First-principles data

* Ge3 Ir1 Pd3 Pt2 in Pm: GGA-PBEsol computed band gap E_g 0.00 eV
* Ag1 Cu1 O1 in P4322: optB88-vdW computed band gap E_g 0.25 eV